crystal; space group; case; theory; remark; result; experimental value
W2Se3Te; P3m1; -; PBE+D3(BJ); -; heat of formation -0.42 eV per atom; -
Cs3ZnBr5; I4/mcm; -; r2SCAN meta-GGA; doubtful; reciprocal of the direction-averaged inverse hole effective mass 2.180 m₀; -
SrCaAl2O6; P4/mmm; +1.5% [001] uniaxial strain; DFT (PBE); -; "lattice parameter a 5.349 Å; unit-cell parameter c 3.847 Å; density 4.189 g/cm³; mean NN distance 2.054 Å; minimum first-shell coordination distance d_min of O 1.891 Å; longest O bond length in the first coordination shell 1.923 Å"; -
WMoSe2Te2; P3m1; +1.5% [11-20] uniaxial strain, lateral dimensions fixed; DFT-LDA; doubtful; electron band mass 0.59 m₀; -
ordered WSe1.75S0.25; Cm; -; PBE0@PBE; -; calculated band gap 1.92 eV; -
Bi3InTe6; -; sheet; HSE06@PBE; doubtful; E_vac − E_VBM 5.60 eV; -
WN2; P63/mmc; -; DFT (PBE); without LO-TO splitting; highest Γ-point phonon frequency 1093 1/cm; -
S; P3_221; -; PBE+D3(BJ); -; "density 2.234 g/cm³; mean NN distance 2.077 Å; unit-cell parameter c 4.410 Å; ⟨d⟩ from the S site to its 2 NNs 2.077 Å"; S (S8 molecular solid, Fddd): density = 2.07 g/cm³ (298 K)
La5Pb3; P6_3/mcm; -; r2SCAN meta-GGA; -; cell volume per atom 35.6 A^3/atom; -
TiNiSi2; P4/mmm; biaxially strained by +1.5% in the (110) plane; PET-OMAD-S (machine-learned potential); -; "E(ε) − E(0) 5.208 meV/atom; ⟨σ∥⟩ (tension positive) 4.375 GPa"; -
CoBrCl; -; sheet, biaxial strain ε∥ = +1%; PW91; -; electron affinity χ 6.00 eV; -
La2GaAlO6; R-3; -; PBE+D3; doubtful; reciprocal of the direction-averaged inverse hole effective mass 1.661 m₀; -
HfNbN2; P-3m1; lattice fixed to that of HfZrN2; LAK; -; calculated band gap 0.00 eV; -
Li4Mn3O6; P1; -; PBE+U; -; "lattice parameter a 6.692 Å; unit cell dimension b 6.710 Å; unit-cell parameter c 7.610 Å"; -
Rb4PtPdC4; P-3m1; +3% biaxial strain in the (0001) plane; revPBE; -; "E(ε) − E(0) 7.122 meV/atom; ⟨σ∥⟩ (tension positive) 1.253 GPa"; -
ordered AlSb0.5P0.5; P-4m2; Pm chemical order, 67% hetero-pairs; MACE-MPA-0 (machine-learned potential); -; cell volume per atom 24.7 A^3/atom; -